MoN (Pnma, orthorhombic), Br hopping between interstitial positions, Br on a N site with the N atom pushed out at rest, highest saddle for 3D diffusion, Br coordinated by 6 N and 4 Mo, host N and Mo displaced from lattice sites by r2SCAN => minimum Br-N distance 2.29 Å, minimum Br-Mo distance 2.31 Å, off-centre distance of bromine from the closest ideal molybdenum site (vacated) 0.84 Å, distance from Br to the nearest N vacancy 1.5 Å, jump length of Br 1.40 Å
TaN (P-62m, hexagonal), Br trapped at a vacancy of Ta, most stable Ta vacancy site, Br with 6 N and 1 Ta neighbors by r2SCAN => minimum Br-N distance 2.39 Å, minimum Br-Ta distance 2.40 Å, off-centre distance of bromine from the closest ideal tantalum site (vacated) 0.68 Å